First-principles data

r2SCAN+U predicts that the lanthanum zinc manganese oxide La2ZnMnO6 [C2/m] has a mean atomic volume of 11.8 Å^3/atom.
r2SCAN+rVV10 gives S2 Se2 Te2 W3 [P3m1] a mean atomic volume of 21.9 Å^3/atom.